Simulation summary

In(101) on CaZn₂P₂(0001) / r²SCAN+rVV10 (remark: this method failed a lab check: work of separation) / ideal work of separation (W_sep): 0.73 J m-2
LaInO₃(100)/BaSnO₃(110) / r²SCAN+rVV10 with HSE06 band edges (remark: this method missed its lab check) / valence-band offset (film minus the substrate): 0.43 eV / conduction-band offset (film minus the substrate): 2.19 eV [experimental value: the interface of BaSnO3 with LaInO3 (perovskite): conduction band offset = 1.6 eV (in size, approximate)]
Mg₂Au on an AlN(10-10) substrate / r²SCAN with HSE06 band edges (remark: this method failed its lab check) / n-SBH: 2.75 eV / p-SBH: 2.86 eV
W in place of Ni at the interface of NiSi(001) on Si(001), 1.12×10¹⁴ per cm² / r2SCAN meta-GGA (remark: the contact is strongly strained; a lone dopant may differ; an idealized interface; this method failed its lab check) / ΔE (main interface site → interstitial site in Si interior): 4.03 eV / energy relative to the main interface site (Ni site, third atomic layer of NiSi): 0.00 eV / ΔE vs. main interface site (Ni site, NiSi atomic layer 4): 0.86 eV / dopant energy on the Ni sublattice deep inside NiSi, relative to the primary interface site: 1.59 eV
Ti(10-10)/cubic GeTe(100) interface / r²SCAN+rVV10 with HSE06 band edges (remark: this method failed a lab check: a barrier's change between two metals on one substrate) / n-SBH: 0.42 eV / p-SBH: -0.14 eV
PtSi(101)/Ag₂O₃(110) interface / r²SCAN+rVV10 with HSE06 band edges (remark: this method failed a lab check: a barrier's change between two metals on one substrate) / n-SBH: 0.16 eV / p-SBH: 1.54 eV
Tl3Zn on amorphous SiO2 / r2SCAN meta-GGA (remark: a learned potential made the glass) / Φ_m,eff: 3.807 eV / work function of the separated electrode: 3.542 eV / unrelaxed work of adhesion: 0.179 J m-2
HfH₂(101) on SrS₂(112) / r²SCAN+rVV10 / shortest nearest-neighbour distance across the interface: 2.33 angstrom / potential step due to the interface dipole: 0.90 eV
Bi₂Al₄O₉(100) on LaOF(100) / r²SCAN+rVV10 / ideal work of separation (W_sep): 0.94 J m-2 / shortest nearest-neighbour distance across the interface: 2.18 angstrom / potential step due to the interface dipole: 0.05 eV
Ir(001)/B-terminated MgB₂(0001) interface / r²SCAN+rVV10 / separation between the metal and substrate slabs: 1.82 angstrom
YInO₃(11-20)/PtS₂(0001) / r²SCAN+rVV10 with HSE06 band edges / valence-band offset (film minus the substrate): -0.60 eV / conduction-band offset (film minus the substrate): 1.78 eV
Ca(001)/VC(001) interface / r²SCAN+rVV10 / separation work: 1.83 J m-2 / adhesion work (no more than twice the surface energy of the metal): 1.10 J m-2 / contact angle: 0 degrees / separation between the metal and substrate slabs: 2.30 angstrom
SnO₂(110) on Ca₃GeO(121) / r²SCAN+rVV10 / ideal work of separation (W_sep): 1.90 J m-2 / shortest nearest-neighbour distance across the interface: 2.29 angstrom / potential step due to the interface dipole: 3.62 eV
Be(10-10)/GaBO₃(10-14) interface / r²SCAN+rVV10 with HSE06 band edges (remark: this method failed a lab check: a barrier's change between two metals on one substrate) / n-SBH: 1.25 eV / p-SBH: 5.06 eV
InP/InAs₀.₄₃₇₅P₀.₅₆₂₅ heterostructure on InP(001) / HSE06+SOC / conduction-band offset (second layer minus the first layer): -0.199 eV / valence-band offset (first layer minus the second layer): -0.289 eV / computed bandgap of the first layer: 1.384 eV / computed bandgap of the second layer: 0.896 eV
In substituting for Si at the type-A NiSi₂(111)/Si(111) interface, areal density 1.95 × 10¹⁴ cm⁻² / HSE06 hybrid DFT (remark: an idealized interface; the same calculation in r2SCAN failed its lab check) / dopant segregation energy (interface minus Si bulk): -0.98 eV / dopant energy at the interface relative to that in bulk NiSi₂: 0.04 eV / ΔE for impurity transfer (bulk Si → bulk NiSi₂): -1.02 eV / ΔΦ_Bn (doped − undoped): 0.07 eV
orthorhombic SrZrO₃(010) on Mo₂N(001) / r²SCAN+rVV10 (remark: this method missed its lab check) / out-of-plane high-frequency dielectric constant of the film: 4.25
β-Al₁.₅In₀.₂₅Ga₀.₂₅O₃/β-Al₀.₅Ga₁.₅O₃ heterostructure on β-Ga₂O₃(010) / a dielectric-dependent hybrid+SOC (remark: this method failed a lab check: barrier for holes) / valence-band offset (first layer minus the second layer): -0.280 eV
ScB₂(0001) on rhombohedral InSe(0001) / r²SCAN+rVV10 / shortest nearest-neighbour distance across the interface: 2.53 angstrom / potential step due to the interface dipole: -1.28 eV
MnPt(001) on BaCu₂O₂(001) / r²SCAN+rVV10 (remark: this method failed a lab check: work of separation) / ideal work of separation (W_sep): 1.52 J m-2
Bi(0001)/monolayer ZrNCl contact / r²SCAN+rVV10 with HSE06 band edges (remark: this method failed a lab check: a barrier's change between two contacts, against spectra) / n-SBH: 0.20 eV / p-SBH: 2.681 eV
PtSTe/Mo₀.₇₅W₀.₂₅Se₂ van der Waals heterostructure / r²SCAN+rVV10 with HSE06 band edges (remark: this method failed a lab check: barrier for holes) / valence-band offset (bottom layer minus the top layer): -0.485 eV
Os(0001)/NiSi(210) interface / r²SCAN+rVV10 / separation between the metal and substrate slabs: 1.78 angstrom
a-Ga₀.₇La₀.₃O₁.₅/monolayer WS₂ insulator-semiconductor interface / dielectric-dependent PBE0 (remark: a learned potential made the glass; this method failed its lab check) / computed band-gap energy of the gate insulator: 5.065 eV
Ru(0001)/Bi₂MgO₆(101) interface / r²SCAN+rVV10 with HSE06 band edges (remark: this method failed a lab check: a barrier's change between two metals on one substrate) / n-SBH: -0.60 eV / p-SBH: 1.66 eV
β-Al₁.₅In₀.₂₅Ga₀.₂₅O₃/β-AlGaO₃ heterostructure on β-Ga₂O₃(001) / a dielectric-dependent hybrid+SOC (remark: this method failed a lab check: barrier for holes) / valence-band offset (first layer minus the second layer): -0.174 eV
Ba on a GaSb(001) substrate / r²SCAN with HSE06 band edges (remark: this method failed a lab check: a barrier's change between two contacts on one III–V crystal; this method failed a lab check: a barrier's change between two nitrides or other such compounds on Si or Ge) / n-SBH: 0.13 eV / p-SBH: 0.41 eV
cubic GeTe(100) on hexagonal MoTe₂(0001) / r²SCAN+rVV10 / ideal work of separation (W_sep): 0.38 J m-2 / shortest nearest-neighbour distance across the interface: 3.79 angstrom / potential step due to the interface dipole: -0.01 eV
CuAlS₂(101) on LaTaO₄(100) / r²SCAN+rVV10 / ideal work of separation (W_sep): 0.64 J m-2 / shortest nearest-neighbour distance across the interface: 1.76 angstrom / potential step due to the interface dipole: 0.75 eV
Pnma CaSnO3(001) on P-4m2 HgCdTe2(100) [zincblende (110)] / r²SCAN+rVV10 / ideal work of separation (W_sep): 0.58 J m-2 / shortest nearest-neighbour distance across the interface: 2.20 angstrom / potential step due to the interface dipole: -0.12 eV
crystalline AlRu on amorphous HfO2 with 7 O/nm² between them / r2SCAN meta-GGA (remark: a learned potential made the glass; this method failed its lab check) / Φ_m,eff: 4.225 eV
Cr(110)/monolayer arsenene contact / r²SCAN+rVV10 with HSE06 band edges (remark: this method failed a lab check: a barrier's change between two contacts, against spectra) / n-SBH: 0.865 eV / p-SBH: 1.24 eV